Simulation summary

Stillinger-Weber (force field) run on Zn5S3Te2 in C2, +3% uniaxial strain along [010], other dimensions held finished: E(ε) − E(0) = 7.770 meV per atom, stress along the uniaxial loading direction (positive for tension) = 3.488 GPa
DFT-LDA run on Sn4GeSi3 in R3m (remark: doubtful) finished: D(E) averaged from about 0.2 eV below to about 0.2 eV above EF = 0.165 states/eV per atom
r2SCAN+rVV10 run on 1T-NbS₂ in P3̄m1 finished: D(E) averaged from about 0.4 eV below to about 0.4 eV above EF = 0.517 states/eV per atom
SCAN+rVV10 run on InOsOCl₄ in C2/m finished: heat of formation = -0.90 eV atom⁻¹
TM run on InAlPAs in Cc finished: mean atomic volume = 23.8 Å3/atom
SCAN run on NiRhMo₂ in I4/mmm (remark: doubtful: the average over energy may be far from the value at the Fermi level itself, and can even change the other way) finished: D(E) averaged from about 0.2 eV below to about 0.2 eV above EF = 0.881 states/eV per atom, average Fermi velocity = 3.718 10⁵ m/s
SCAN0 run on Sr3Ag2Mg2P4 in P-3m1 finished: calculated VBM–CBM gap = 1.67 eV
r2SCAN meta-GGA run on MoMg₃O₆ in R3 finished: lowest ω_opt(Γ) (< 0 if imaginary) = 203.4 cm^-1, average electronic part of the relative permittivity = 4.252, directionally averaged long-wavelength refractive index = 2.062, ne − no = -0.024
HSE06 hybrid DFT run on GaCuBr₄ in I4̄, constrained to the CuAlBr₄ lattice finished: calculated lowest direct bandgap = 3.410 eV
DFT (PBEsol) run on GaNiLa₂ in R3m finished: direction-averaged ρλ = 13.61 10⁻¹⁶ Ω m², ρλ figure of merit for basal-plane transport = 14.22 10⁻¹⁶ Ω m², ρ × λ parallel to the c axis = 12.54 10⁻¹⁶ Ω m², Poisson's ratio (Hill) = 0.202, polycrystalline longitudinal sound velocity = 3.049 km s⁻¹, isotropic aggregate VS = 1.863 km s⁻¹
HSE06 hybrid DFT run on AlLiSe₂O₈ in C2/m finished: calculated VBM–CBM gap = 5.19 eV
WC run on GaRh₂B₂ in I4/mmm finished: D(E) averaged from about 0.2 eV below to about 0.2 eV above EF = 0.337 states/eV per atom